Calculated properties

crystal  system  functional  remark  result
free-standing (001) slab of monoclinic (P21/c) ZrO<sub>2</sub> with 6 cation layers  2×1 cell, bare, doped with 1 Ca for Zr and 1 O vacancy per 54 Å² cell, dopants in the outermost cation layer  one-shot HSE06 on r2SCAN+rVV10 orbitals and geometries  not checked against measurements  Ca solution energy with rock-salt CaO as the Ca source and monoclinic ZrO<sub>2</sub> as the sink -0.539 eV per Ca
unsupported (0001) slab of corundum-type α-Al<sub>2</sub>O<sub>3</sub> (space group R-3c) containing 7 cation layers  indexed on a 4.8 × 4.8 × 13.0 Å cell, 2×2 cell, bare, doped with 2 Ca for Al and 1 O vacancy per 78 Å² cell, dopants in the outermost cation layer  r2SCAN on r2SCAN+rVV10 geometries  not checked against measurements  solution energy (taking up rock-salt CaO and giving off corundum) 0.324 eV per Ca; change in E<sub>vac</sub>(dopant side) − E<sub>vac</sub>(far side) due to doping 1.22 eV